Simulation summary

| Formula | System | Functional | Remark | Work function shift relative to the uncoated surface, from the vacuum potential step in the absence of band bending [eV] |
|---|---|---|---|---|
| hydroxylated wurtzite ZnO(0001), with 5.6 bridging OH per nm² | ordered monolayer of the aminosilane C22H49NSi (O-H* + R-SiMe2(NMe2) → O-SiMe2R* + HNMe2, R = octadecyl), 2.77 molecules per nm², 1 per cell | r2SCAN+rVV10 on rev-vdW-DF2 geometries | this kind of calculation missed its lab check; the polar slab has an unscreened field; such changes were mostly too negative | 0.82 |